Computed values

With PBEsol on HSE06 geometries, we obtain for Hf on Ge's site next to Si on Ge's site in alpha-quartz GeO2 (P3121) (charge +1, spin 1/2, about C1 symmetry, nucleus: Ge with 4 O at 1.73 to 1.74 Å, 4.4 Å from the atom with the most spin) (remark: HSE06, which gave the structure, may spread the hole too far) a quadrupole coupling eQVzz/h of ⁷³Ge of 8.27 MHz and a net spin on the atom (in its Voronoi cell) of -0.001 electrons.
With r²SCAN on HSE06 geometries, we obtain for the (Y(La) + Ge(La)) complex in A-La2O3 (charge 0, spin 1/2, about Cs symmetry, nucleus: Ge with 4 O at 1.88 to 1.93 Å, part of the defect and with the most spin) (remark: this charge is never the stable one) a quadrupole coupling eQVzz/h of ⁷³Ge of 24.5 MHz and a net spin on the atom (in its Voronoi cell) of 0.431 electrons.
Calculations on the (N(O) + Ge(Y)) complex in cubic O3Y2 (Ia-3, No. 206) (charge +1, spin 1/2, on the Y site with 6 O at a mean 2.28 Å, about C1 symmetry, nucleus: Ge with 3 O at 1.82 to 1.83 Å and 1 N at 1.86 Å, part of the defect, 1.86 Å from the atom with the most spin) with r²SCAN on HSE06 geometries yield a quadrupole coupling eQVzz/h of ⁷³Ge of 35.5 MHz and a net spin on the atom (in its Voronoi cell) of -0.011 electrons.
With PBEsol on HSE06 geometries, we obtain for a substitutional vanadium impurity at the silicon site adjacent to a substitutional germanium impurity at the silicon site in 4H-CSi (P63mc, No. 186) (4H polytype, charge 0, spin 1/2, on the hexagonal site of Si and the quasi-cubic site of Si, about Cs symmetry, nucleus: Ge with 4 C at 1.95 to 1.97 Å, part of the defect, 3.14 Å from the atom with the most spin) a quadrupole coupling eQVzz/h of ⁷³Ge of -8.57 MHz and a net spin on the atom (in its Voronoi cell) of -0.001 electrons.
Calculations on Be on Al's site next to Ge on Al's site in wurtzite AlN (P63mc) (charge +1, spin 1/2, about C1 symmetry, nucleus: Ge with 4 N at 1.87 to 1.88 Å, part of the defect, 3.75 Å from the atom with the most spin) with PBEsol on HSE06 geometries (remark: the sign means little, as η is near 1) yield a quadrupole coupling eQVzz/h of ⁷³Ge of -9.41 MHz.
With PBEsol on HSE06 geometries, we obtain for the (Ge(Zr) + Ga(Zr)) complex in monoclinic O2Zr (P21/c, No. 14) (charge 0, spin 1/2, about C1 symmetry, nucleus: Ge with 6 O at 1.87 to 2.00 Å, part of the defect, 1.88 Å from the atom with the most spin) (remark: a lower, rearranged state exists) a quadrupole coupling eQVzz/h of ⁷³Ge of -10.2 MHz and a net spin on the atom (in its Voronoi cell) of -0.006 electrons.
With HSE06 hybrid DFT, we obtain for the (V(N) + Ge(Ga)) complex in wurtzite GaN (P63mc, No. 186) (charge +1, spin 1/2, about C3v symmetry, nucleus: Ge with 3 N at 1.92 Å, part of the defect and with the most spin) a quadrupole coupling eQVzz/h of ⁷³Ge of 22.0 MHz, a field-gradient asymmetry η of 0.00, a net spin on the atom (in its Voronoi cell) of 0.301 electrons, a net s spin on the atom (in its PAW sphere) of 0.120 electrons, a net p spin on the atom (in its PAW sphere) of 0.115 electrons and a net d spin on the atom (in its PAW sphere) of 0.001 electrons.
With DD-PBE0 on HSE06 geometries, we obtain for the point defect Ge(Hf) in zircon-type HfO4Si (charge +1, spin 1/2, about C1 symmetry, nucleus: Ge with 6 O at 1.89 to 2.01 Å, part of the defect, 2.91 Å from the atom with the most spin) (remark: the sign means little, as η is near 1) a quadrupole coupling eQVzz/h of ⁷³Ge of -25.1 MHz.